{"compound": "a Σ19(116) grain boundary in Mo with C in hole 1", "method": "DFT-r2SCAN", "segregation energy normalised per defect [eV]": -2.41, "GB energy [J m-2]": 0.88, "excess volume per unit area [angstrom]": 0.354, "specific GB resistivity γ [fΩ m²]": 0.873}
{"compound": "B_Si in the film at the a-Ti0.33(Si,Ge)0.67/Si0.5Ge0.5 interface (sample 4, site 7, neighbors: 4 Ti, 2 Ge, 2 Si)", "method": "a tunnelling model on HSE06 with spin–orbit coupling", "log10(contact resistivity in ohm-cm²)": -8.66}
{"compound": "P for Ge in plane 2 (site 2, with 4 Ge as neighbours) at a contact of amorphous Ti0.50Ge0.50 on Ge, sample 1", "method": "a tunnelling model on HSE06 with spin–orbit coupling", "log10(contact resistivity in ohm-cm²)": -9.36}
{"compound": "O2 on O/Pd(111) (3/8 ML O*, remote from the pair)", "method": "r2SCAN (our DFT code, free layers: 2, k points: 12, layers: 4)", "dissociation barrier of O2 [eV]": 0.60, "reaction energy for dissociative O2 adsorption [eV]": -0.56, "surface work function φ prior to O2 adsorption [eV]": 6.07}
{"compound": "Sn for Si in plane 3 (site 4, with 4 Si as neighbours) at a contact of amorphous Ti0.50Si0.50 on Si, sample 14", "method": "HSE06 with spin–orbit coupling", "segregation energy E_seg from the bulk [eV]": -0.08, "change in electron Schottky barrier height [eV]": -0.01}
{"compound": "Ge-site In impurity in the amorphous overlayer of the Ti0.50(Si,Ge)0.50/Si0.5Ge0.5 contact (wide sample #3, site #17, neighbors Ti ×5, Ge ×1, Si ×3)", "method": "HSE06 with spin–orbit coupling", "segregation energy E_seg from the bulk [eV]": -0.04, "change in electron Schottky barrier height [eV]": 0.016}
{"compound": "carbon-decorated Σ11(113) boundary in cobalt (interstitial site no. 1, supercell of 2 base cells)", "method": "r2SCAN (our DFT code, mesh ang: 32)", "segregation energy normalised per defect [eV]": -0.91, "GB energy [J m-2]": -0.15}
{"compound": "substitutional B on Si site 2 of plane 4, with 4 Si nearest neighbors, in sample 10 of an amorphous Ti0.50Si0.50 contact to Si", "method": "r2SCAN (VASP, relaxed, k points: 4)", "segregation energy E_seg from the bulk [eV]": -0.37, "change in electron Schottky barrier height [eV]": 0.812, "change in volume relative to the undoped structure [Å³]": -11.1}
{"compound": "pathway for Al(CH3) insertion into the H3Si-GeH3 bond", "method": "CCSD(T) at the basis limit", "insertion activation energy ΔE‡ [kJ mol⁻¹]": 68.17, "overall reaction energy [kJ mol⁻¹]": -121.57, "singlet–triplet separation of the inserting reagent [kJ mol⁻¹]": 205.22}
{"compound": "oxygen on a monolayer of Rh on Ag(111) at -3% strain", "method": "the mean of r2SCAN and BEEF-vdW", "O adsorption energy at 1/4 ML coverage [eV]": -2.73, "change in surface work function upon adsorption of 1/4 ML [eV]": 0.22, "energy cost of switching the first and second atomic layers with O on the surface [eV per atom]": 0.84}
{"compound": "B_Si at the a-Hf0.50Si0.50/Si contact (sample 4, plane 1, site 2, neighbours: 1 Hf, 3 Si)", "method": "DFT-r2SCAN", "change in volume relative to the undoped structure [Å³]": -4.47, "residual energy following removal of the dopant impurity [eV]": 0.0018, "magnitude of the residual volume change after removing the dopant [Å³]": 0.37}
{"compound": "Sb substituting for Ge in plane 3 of the Si0.5Ge0.5/amorphous Ni0.50(Si,Ge)0.50 interface (site 4, coordinated by 4 Si, sample 2)", "method": "HSE06 with spin–orbit coupling", "segregation energy E_seg from the bulk [eV]": -0.83, "change in electron Schottky barrier height [eV]": -0.609}
{"compound": "P substituting for Ge in plane 2 (site 1, 2 Ge and 2 Si neighbors) at the a-Ti0.50(Si,Ge)0.50/Si0.5Ge0.5 interface, sample 2", "method": "DFT-r2SCAN", "change in volume relative to the undoped structure [Å³]": -1.24, "residual energy following removal of the dopant impurity [eV]": 0.00013, "magnitude of the residual volume change after removing the dopant [Å³]": 0.038}
{"compound": "Al for Si in plane 5 (site 3, with 4 Si as neighbours) at a contact of amorphous Ti0.50Si0.50 on Si, wide sample 3", "method": "a tunnelling model on HSE06 with spin–orbit coupling", "log10(contact resistivity in ohm-cm²)": -8.77}
{"compound": "oxygen chemisorbed on a one-atom-thick cobalt overlayer on copper on the (111) face of nickel at -2 percent strain", "method": "r2SCAN (VASP, free layers: 2, k points: 16, layers: 4)", "O adsorption energy at 1/4 ML coverage [eV]": -2.70, "change in surface work function upon adsorption of 1/4 ML [eV]": 0.32}
{"compound": "oxygen adlayer formed by exposing Ti(0001) to 36.5 langmuirs of O2 at 300 K", "method": "r2SCAN (VASP)", "differential adsorption energy of atomic oxygen at the coverage reached [eV]": -5.80, "integral adsorption energy per O atom [eV]": -6.19}